First-principles data

SiO2-covered Si(001) (model #2), Si atom (bonded to 1 O at 1.66 Å, 1 N at 1.70 Å and 2 Si at 2.35 to 2.37 Å; bonded to the added N; 2.7 Å into the Si from the interface) at a regular Si-Si bond with added NH (charge 0; 1.4 Å into the Si from the interface) in a stack by r²SCAN ΔSCF on HSE06 geometries (remark: atoms' shifts narrowly missed their lab check; one small model of the interface; the frozen core made Si's shifts 12% too large in test molecules) => core-level Si 2p binding-energy shift (relative to the mean line inside the Si without the defect) 1.39 eV
diamond cubic elemental silicon (Fd-3m, cubic), Ge–Cu defect pair (Ge_Si–Cu_i), charge +1, atom: Si with 3 Si at 2.35 to 2.39 Å, 1 Cu at 2.44 Å and 1 Ge at 2.44 Å, 2.4 Å from the defect by r²SCAN ΔSCF (remark: such values missed their lab check; one k-point can split like atoms by about 0.3 eV; the frozen core may make Si's shifts 10 to 20% too large) => core-level Si 2p binding-energy shift (relative to the perfect crystal) 0.52 eV, initial-state part of the Si 2p shift (relative to the perfect crystal) 0.58 eV, final-state (screening) part of the Si 2p shift (relative to the perfect crystal) -0.06 eV
model 3 of SiO2 on polar 4H-SiC surfaces, Si atom (bonded to 1 F at 1.60 Å and 3 C at 1.87 to 1.89 Å; bonded to the added F; 0.7 Å into the 4H-SiC from the interface at the Si face (0001) of 4H-SiC) at a Si dangling bond (backed by three C) with added F (charge 0; 0.1 Å into the amorphous SiO2 from the interface at the Si face (0001) of 4H-SiC) in a stack by HSE06 ΔSCF (remark: atoms' shifts narrowly missed their lab check; one small model of the interface; the frozen core made Si's shifts 12% too large in test molecules) => core-level Si 2p binding-energy shift (relative to the mean line inside the 4H-SiC without the defect) 0.83 eV